Formula	Symmetry	System	Theory	HSE06 rms displacement of Mg along one axis at 0 K [Å]	HSE06 rms displacement of Mg along one axis at 298 K [Å]
magnesium cadmium oxide (MgCd$_{4}$O$_{5}$)	C2/m, no. 12	element: Mg	harmonic phonons in HSE06 (as a correction to r²SCAN's)	0.0544	0.084